DFT results

r2SCAN with HSE06 band edges predicts that the interface between MoSc and a-Al2O3 (remark: a learned potential made the glass; doubtful) has a hole barrier of 4.824 eV.
r2SCAN with HSE06 band edges predicts that the interface between HfOs and a-Al2O3 (remark: a learned potential made the glass; doubtful) has a hole barrier of 4.525 eV.
r2SCAN with HSE06 band edges predicts that largely disordered AuZn on amorphous ZrO2 with 4.5 O/nm² between them (remark: a learned potential made the glass; doubtful) has a hole barrier of 2.96 eV.
r2SCAN with HSE06 band edges gives crystalline TiWN2 on amorphous Al2O3 with 7 O/nm² between them (remark: a learned potential made the glass; doubtful) a hole barrier of 2.558 eV.
r2SCAN with HSE06 band edges predicts that Cd3Ni on amorphous Al2O3 (remark: a learned potential made the glass; doubtful) has a hole barrier of 4.567 eV.
r2SCAN with HSE06 band edges gives the interface between crystalline Ta3WN4 and a-Al2O3 (remark: a learned potential made the glass; doubtful) a hole barrier of 3.877 eV.
r2SCAN with HSE06 band edges gives crystalline MoN on amorphous HfSiO4 with 2 O/nm² between them (remark: a learned potential made the glass; doubtful) a hole barrier of 4.006 eV.
r2SCAN with HSE06 band edges predicts that the interface between crystalline Ta3HfN4 and a-ZrO2, with 4.5 O/nm² at the interface (remark: a learned potential made the glass; doubtful) has a hole barrier of 3.768 eV.
r2SCAN+rVV10 with HSE06 band edges predicts that 1L PbI2 on a TaSe2 electrode (remark: this method failed a lab check: a barrier's change between two contacts, against spectra) has a hole barrier of 1.27 eV.
r2SCAN with HSE06 band edges gives the interface between crystalline Ta3Mo and a-HfO2, with 7 O/nm² at the interface (remark: a learned potential made the glass; doubtful) a hole barrier of 4.112 eV.
r2SCAN with HSE06 band edges predicts that the interface between crystalline VW and a-HfO2, with 2 O/nm² at the interface (remark: a learned potential made the glass; doubtful) has a hole barrier of 4.024 eV.
r2SCAN with HSE06 band edges predicts that the interface between crystalline Cu3W and a-ZrO2, with 7 O/nm² at the interface (remark: a learned potential made the glass; doubtful) has a hole barrier of 3.259 eV.
r2SCAN with hybrid band edges gives an a-Ta0.9Sr0.1O2.35/4H-SiC stack (remark: a learned potential made the glass) a hole barrier of 2.347 eV.
r2SCAN with hybrid band edges predicts that an a-Ga0.5Ta0.5O1.45N0.36/GaN stack (remark: a learned potential made the glass) has a hole barrier of 0.141 eV.
r2SCAN with hybrid band edges predicts that an a-Ba0.9Lu0.1O1.05/4H-SiC stack (remark: a learned potential made the glass) has a hole barrier of 1.059 eV.
r2SCAN with HSE06 band edges predicts that the interface between crystalline TiWN2 and a-HfO2, with 7 O/nm² at the interface (remark: a learned potential made the glass; doubtful) has a hole barrier of 2.898 eV.